DFT results

* WPtAg (space group P4/nmm), -2.4% biaxial strain in the (001) plane: hybrid DFT (HSE06) theoretical Eg 0.00 eV
* ZnTe (space group F-43m): DFT (LDA) theoretical Eg 1.01 eV [measured: band gap 2.3 eV (300 K)]
* InAl5P6 (space group C222): DD-RSH-CAM theoretical Eg 2.54 eV
* triclinic Sr2Al2Si2P3N3 (space group P1): BLYP theoretical Eg 1.75 eV
* trigonal ordered SnS0.5Se0.5Te (space group P3m1), biaxially strained by +2% in the (0001) plane: r2SCAN-L theoretical Eg 0.00 eV
* cubic ScAuGe (space group F-43m): hybrid DFT (HSE06) theoretical Eg 0.51 eV
* tetragonal HfWO4 (space group I4_1md): SOGGA theoretical Eg 0.00 eV
* monoclinic MgNbVO2F8 (space group Cm), uniaxial strain ε = +2.4% along [100]: r2SCAN+D3(BJ) theoretical Eg 3.15 eV
* cubic Ba2FeInO6 (space group Fm-3m): PBEsol+SOC (remark: not the ground state) theoretical Eg 0.00 eV
* tetragonal CuGaI4 (space group I-4), at 0.5 GPa: DFT (PBEsol) theoretical Eg 1.53 eV
* monoclinic KNaZn3O4 (space group Cm): hybrid DFT (HSE06) theoretical Eg 2.85 eV
* Cu2In4SbPTe4 (space group C222): N12-SX theoretical Eg 0.73 eV
* orthorhombic IrSn (space group Pnma), fixed IrGe cell: hybrid DFT (HSE06) theoretical Eg 0.00 eV
* rhombohedral BeZn4S4Te (space group R3m): hybrid DFT (HSE06) theoretical Eg 1.16 eV
* FeCo2Rh (space group I-4m2), at 4 GPa: DFT (PBEsol) theoretical Eg 0.00 eV
* monoclinic Sr2N2Cl (space group C2/c), biaxially strained by -1% in the (001) plane: hybrid DFT (HSE06) theoretical Eg 0.00 eV
* orthorhombic AlHBr (space group Immm): HISS theoretical Eg 1.12 eV
* tetragonal SrSc2In3 (space group P4/mmm), fixed CaSc2In3 cell: r2SCAN+SOC theoretical Eg 0.00 eV
* cubic MgHfPtZn (space group F-43m), biaxially strained by -1.5% in the (001) plane: HSE12s theoretical Eg 0.00 eV
* CsLuSe2 (space group P-3m1): RS-DDH theoretical Eg 3.03 eV
* tetragonal Li2MnSnSe4 (space group I-4), biaxially strained by -1.5% in the (001) plane: hybrid DFT (HSE06) theoretical Eg 2.56 eV [measured: unstrained Li2MnSnSe4 (orthorhombic): band gap 2.03 eV]
* monoclinic InSiTe3 (space group C2/m): hybrid DFT (HSE06) theoretical Eg 1.11 eV
* tetragonal TaAu6Al (space group P4/mmm), fixed TaPt6Al cell: hybrid DFT (HSE06) theoretical Eg 0.00 eV
* ferroelectric orthorhombic HfO2, biaxially strained by -2% in the (100) plane: hybrid DFT (HSE06) theoretical Eg 6.17 eV [measured: unstrained HfO2 (phase not stated): band gap 5.65 eV (indirect)]
* monoclinic BaSrRuCdO6 (space group Cm): DFT (r2SCAN) theoretical Eg 0.00 eV
* tetragonal PdPt3Zn4 (space group P4/mmm), fixed PdAu3Zn4 cell: HISS theoretical Eg 0.00 eV
* MgRuCuSi (space group F-43m): hybrid DFT (HSE06) theoretical Eg 0.00 eV
* tetragonal InNbO3 (space group P4mm): hybrid DFT (HSE06) (remark: doubtful: two programs disagree under PBEsol) theoretical Eg 1.94 eV
* monoclinic Mg3NCl2I (space group Pm): hybrid DFT (HSE06) theoretical Eg 3.27 eV
* tetragonal ordered CdS0.5Se0.5 (space group I4_1/amd), at 2 GPa: hybrid DFT (HSE06) theoretical Eg 0.65 eV
* ScHfW4 (space group F-43m): HISS theoretical Eg 0.00 eV
* LaNiAl3 (space group I4mm): r2SCAN+rVV10 theoretical Eg 0.00 eV